DFT results

Task: estimate the mBEEF result for monoclinic WZnO4 (at a pressure of 5 GPa).
Answer: calculated lowest direct band-gap energy E_dir 3.307 eV

Task: estimate the DFT (PBEsol) result for CuRuW (space group I4mm, #107) (+1% biaxial strain parallel to (110)).
Answer: mean atomic volume 13.8 Å3/atom

Q: What does DFT-LDA give for PtMnSe3S (space group Pm, #6) (↑↑ spin arrangement)?
A: The calculated bandgap energy is 0.00 eV.

Q: What does DFT-LDA give for K2N2Cl (space group C2/m) (+1.5% uniaxial strain along [100])?
A: The mean atomic volume is 21.1 Å3/atom.

Q: What does r2SCAN meta-GGA give for FeScNa2O4 (space group P2/m, #10)?
A: The average Fe-site bond length (6 nearest neighbors) is 2.078 angstrom.

Task: estimate the r2SCAN meta-GGA result for Rh5Pd3Cr (space group Imm2, #44) (remark: doubtful).
Answer: mean atomic volume 14.1 Å3/atom

Q: What does PBEsol+SOC give for AlFe (space group Pnma, #62)?
A: The total magnetic moment per atom is 0.91 μB per atom.

Q: What does rev-vdW-DF2 give for SrPbBi4O8 (space group Cm)?
A: The calculated lowest direct band-gap energy E_dir is 2.154 eV.

Q: What does HSE03 give for BiSn2Pd6Ni3 (space group P3m1, #156)?
A: The mean atomic volume is 15.4 Å3/atom.

Q: What does DFT (PBEsol) give for NaLaO2 (space group I41/amd)?
A: The formation energy from the elements is -2.75 eV/atom.

Q: What does r2SCAN+rVV10+SOC give for GaAlCo2Ta8 (space group P422, #89) (-2% biaxial strain parallel to (001))?
A: The electronic DOS in a window of about ±0.4 eV centered on the Fermi energy is 0.726 states/eV per atom.

Task: estimate the AM05 result for CoRh2Mo (space group Cmcm, #63) (remark: doubtful: it includes the strain energy of another functional's geometry).
Answer: formation energy from the elements -0.21 eV/atom